First-principles data

| formula | symmetry | case | theory | remark | total magnetic moment per atom [μB per atom] |
|---|---|---|---|---|---|
| AlCo3Pt2 | P2/m | same cell size and shape as FeCo3Pt2 | TASK | - | 0.9 |
| CaReF6 | R-3m | same cell size and shape as SrReF6 | optB88-vdW | - | 0.4 |
| Co6ZnGaSi4 | P6/mmm | - | AM05 | - | 0.1 |
| FeGa2Se4 | I-42m | - | DFT (LDA) | - | 0.0 |
| Cr2InGaO8 | Imm2 | - | HISS | - | 0.2 |
| Mn2C | I4/mcm | - | DFT (r2SCAN) | - | 1.7 |
| Mg2CoPtCu4 | I4/mmm | - | WC | not the ground state | 0.1 |
| Sc2Fe3Ir | R-3m | - | mBEEF | - | 1.1 |
| Co2Pt2NiAl | P4mm | - | TPSS | - | 0.6 |
| GdSnC | P4/nmm | - | DFT-PBEsol | - | 2.2 |
| VMoS2Se2 | P-6m2 | - | HISS | - | 0.2 |
| Mn2FeIn | F-43m | - | HSE12 | not the ground state | 2.9 |